DFT results

crystal & space group & case & theory & remark & result \\
\hline
rhombohedral CdCl$_{2}$ & R$\bar{3}$m & 2D sheet, 1 layer & PBE+D3(BJ) & doubtful & harmonic average of the effective mass of holes over crystal directions 1.112 m0 \\
rhombohedral ordered Cd$_{0.4}$Zn$_{0.6}$S & R3m & - & PBEsol+D3(BJ) & - & V/N 21.2 Å³ per atom \\